Simulation summary

[DD-PBE0 on HSE06 geometries] diamond cubic Si (Fd-3m, cubic), vacancy–Li complex (V_Si–Li_i), charge +1, spin 1, about C3v symmetry, nucleus: Si with 4 Si at 2.35 to 2.36 Å, 5.78 Å from the atom with the most spin, mean of 6 alike (remark: the isotropic part lacks core polarization): isotropic ²⁹Si hyperfine coupling a = -3.06 MHz, axial ²⁹Si hyperfine coupling b (A∥ = a + 2b) = -1.10 MHz
[PBEsol on HSE06 geometries] 4H-SiC (P63mc, hexagonal), B–S complex (B_Si–S_C), 4H polytype, charge 0, spin 1/2, on the hexagonal site of C and the hexagonal site of Si, about Cs symmetry, nucleus: Si with 3 C at 1.83 to 1.84 Å and 1 S at 2.23 Å, with the most spin (remark: the cell is far too small for this state; sensitive to the k-mesh; the isotropic part lacks core polarization): isotropic ²⁹Si hyperfine coupling a = -21.0 MHz, axial ²⁹Si hyperfine coupling b (A∥ = a + 2b) = -11.9 MHz